PBEsol gives the (001) surface plane of potassium manganese fluoride KMnF3 in #11 (slab thickness = 8.8 Å) (remark: not the ground state) a surface energy of 0.42 J/m2.
r²SCAN gives substitutional Ga on the Pt site (Ga_Pt) in L12 Ni3Pt (substitution level 1/8) (remark: doubtful) a net spin moment of the cell of 20.71 μB.
HSE06 predicts that the intermetallic FeIr2Pd (11-20) surface in #160 (slab thickness = 5.4 Å) (remark: doubtful) has a work function of 4.79 eV.
PBEsol gives the neutral N self-interstitial (N_i) in CN2Nb2V in #156 (supercell of 48 atoms) a density of states within about 0.4 eV of the Fermi level of 0.414 states/eV per atom.
vdW-DF2 predicts that substitutional Ca on the Na site (Ca_Na) in H3NNaO3P in #173 (substitution level 1/6) has a calculated widest gap near the Fermi level of 4.920 eV and a calculated gap between filled and empty levels of 0.000 eV.
r²SCAN gives neutral Nb on the Ga site (Nb_Ga) in intermetallic Nb6PdGa in #200 (supercell of 32 atoms) a density of states within about 0.4 eV of the Fermi level of 1.084 states/eV per atom.
r²SCAN gives substitutional Re on the Mn site (Re_Mn) in quadruple perovskite CaCu3Mn4O12 in #204 (substitution level 1/8) (remark: doubtful) a lattice constant a of 7.263 Å, a mean distance from the doped site to its 6 nearest neighbours of 1.925 Å and a change in volume per atom of 1.996 %.
PBEsol predicts that Au substituting for Zn in TaNi6Zn in P-6m2 (1 in 6) has a density of states within about 0.4 eV of the Fermi level of 0.842 states/eV per atom.